Computed values

We ran HSE on CaSrZnN$_{2}$ (calcium strontium zinc nitride) (I4mm) and found that its calculated electronic band gap is 1.67 eV.